interstitial F at the metastable form of the coincidence interface of C54 TiSi2(001) with N-terminated wurtzite AlN(000-1), most stable site, one solute atom per 0.79 nm², matched at 4:9 surface cells, rotated by 0.1°, AlN strained by 2.5% and 1.9%, with a the shortest axis and c the longest | r2SCAN meta-GGA (remark: an idealized interface, with no sites tried inside the AlN; the clean interface may be only metastable) | fluorine solute atomic volume from Voronoi analysis 13.9 Å³